First-principles data

GGA-PBEsol run on Al3PdSc3Si2 (10-10) (P-62m), 22.8 Å film finished: γ_surf = 1.5 J m⁻²
optPBE-vdW run on As2SSc6 (110) (C2/m), 14.1 Å film (remark: doubtful: it includes the strain energy of another functional's geometry) finished: γ_surf = 1.5 J m⁻²
AM05 run on Nb2SC MAX phase (P63/mmc), (11-20) surface, 8.2 Å film (remark: doubtful: it includes the strain energy of another functional's geometry) finished: γ_surf = 2.2 J m⁻²
HISS run on Bi2Br2MgMnS4 (100) (C2/m), 12.5 Å film (remark: not the ground state; doubtful: it includes the strain energy of another functional's geometry) finished: γ_surf = 0.4 J m⁻²
GGA-PBEsol run on Al3Ga2Zn2 (100) (C2/m), 17.1 Å film finished: γ_surf = 0.9 J m⁻²
LDA run on Au2Ga2MgSr (10-10) (P-3m1), 15.4 Å film (remark: doubtful: it includes the strain energy of another functional's geometry) finished: γ_surf = 1.3 J m⁻²
r²SCAN+SOC run on LaMgRhSi2 (100) (I-4m2), 4.1 Å film (remark: doubtful: it includes the strain energy of another functional's geometry) finished: γ_surf = 1.3 J m⁻²
r²SCAN+rVV10 run on K2PbSe4Sn2 (010) (C2/m), 6.2 Å film (remark: doubtful: it includes the strain energy of another functional's geometry) finished: γ_surf = 0.4 J m⁻²
HSE run on Ir3Ge (I4/mcm), (101) surface, 4.4 Å film (remark: doubtful: it includes the strain energy of another functional's geometry) finished: γ_surf = 2.2 J m⁻²
PET-MAD-S 1.6 (machine-learned potential) run on Pd2PtZr (001) (Cmcm), 6.9 Å film finished: γ_surf = 1.8 J m⁻²
GGA-PBEsol run on FMnRaSb (100) (P4/nmm), 6.7 Å film (remark: not the ground state) finished: γ_surf = 0.6 J m⁻²
PET-MAD-S 1.6 (machine-learned potential) run on PtSrZn (100) (P4/nmm), 6.5 Å film finished: γ_surf = 0.9 J m⁻²